First-principles data

We ran r²SCAN on the hexagonal Co6LaSi4 (0001) surface (#187) (Co3Si3-terminated, with LaCo3Si beneath and, on the other side, LaCo3Si-terminated, with Co3Si3 beneath) and found that its surface energy γ̄ (mean of top and bottom surfaces) is 2.03 J m-2 and its mean direction-averaged surface stress (tensile positive) is 1.7 N/m.

We ran r²SCAN on the (101) surface of La6FeCoIn2 (I4mm) (ending in Co over La3In and Fe and, on the other side, ending in La3In over Fe) and found that its surface energy γ̄ (mean of top and bottom surfaces) is 0.82 J m-2 and its mean direction-averaged surface stress (tensile positive) is 0.2 N/m.

When the tetragonal Al8Au4SrSi (103) surface (#99) (terminated by a half layer of Al, with Al, Al and Si beneath and, on the other side, terminated by a half layer of Al, with Al and Au beneath) is calculated with r²SCAN, the surface energy γ̄ (mean of top and bottom surfaces) is 1.14 J m-2 and the mean direction-averaged surface stress (tensile positive) is 0.1 N/m.

We ran r²SCAN on the tetragonal ReNiSr2O6 (110) surface (#87) (O-terminated, with NiReO2 beneath and, on the other side, Sr2O2-terminated, with O beneath) and found that its surface energy γ̄ (mean of top and bottom surfaces) is 1.27 J m-2 and its mean direction-averaged surface stress (tensile positive) is 2.0 N/m.

When the hexagonal PtMgLa (0001) surface (#189) (Mg3Pt2-terminated, with La3Pt beneath and, on the other side, La3Pt-terminated, with Mg3Pt2 beneath) is calculated with r²SCAN, the surface energy γ̄ (mean of top and bottom surfaces) is 1.09 J m-2 and the mean direction-averaged surface stress (tensile positive) is 1.1 N/m.

When the half-Heusler PdYSb (111) surface (terminated by a half layer of Y, with Sb beneath and, on the other side, terminated by a half layer of Y, with Pd beneath) is calculated with r²SCAN, the surface energy γ̄ (mean of top and bottom surfaces) is 1.60 J m-2 and the mean direction-averaged surface stress (tensile positive) is 0.1 N/m.

We ran r2SCAN+U on the (001) surface of MgFeCrO4 (Imma) (ending in half a plane of Mg over 2 O and, on the other side, ending in half a plane of Mg over Cr2O4) and found that its surface energy γ̄ (mean of top and bottom surfaces) is 1.38 J m-2, its position of filled surface states above the valence band edge is 0.20 eV and its mean direction-averaged surface stress (tensile positive) is 1.6 N/m.

When the tetragonal Cr2As (110) surface (#129) (Cr-terminated, with CrAs beneath and, on the other side, CrAs-terminated, with Cr beneath) is calculated with r²SCAN, the surface energy γ̄ (mean of top and bottom surfaces) is 1.10 J m-2 and the mean direction-averaged surface stress (tensile positive) is 0.9 N/m.

When the (111) surface of C15 YFe2 (Fd-3m) (ending in Fe over Y and, on the other side, ending in Y over 3 Fe) is calculated with r²SCAN, the surface energy γ̄ (mean of top and bottom surfaces) is 1.52 J m-2 and the mean direction-averaged surface stress (tensile positive) is 2.3 N/m.

We ran r²SCAN on the trigonal BaBPO5 (11-20) surface (#152) (terminated by 2 O, with 2 O, Ba2P2, 2 O, B, O, 2 O and 2 O beneath and, on the other side, terminated by 2 O, with BaP, 2 O and 2 B beneath) and found that its surface energy γ̄ (mean of top and bottom surfaces) is 0.65 J m-2, its position of filled surface states above the valence band edge is 0.49 eV, its depth of empty surface states below the conduction band minimum is 0.77 eV and its mean direction-averaged surface stress (tensile positive) is 1.0 N/m.

We ran r²SCAN on the orthorhombic GaZnON (110) surface (#29) (GaN-terminated, with GaN beneath and, on the other side, ZnO-terminated, with GaN beneath) and found that its surface energy γ̄ (mean of top and bottom surfaces) is 1.60 J m-2, its position of filled surface states above the valence band edge is 0.14 eV and its mean direction-averaged surface stress (tensile positive) is -0.6 N/m.

We ran r²SCAN on the (111) surface of Ti6Ru7Al16 (Fm-3m) (ending in half a plane of Ti over 3 Al) and found that its surface energy γ̄ (mean of top and bottom surfaces) is 1.88 J m-2 and its mean direction-averaged surface stress (tensile positive) is 1.0 N/m.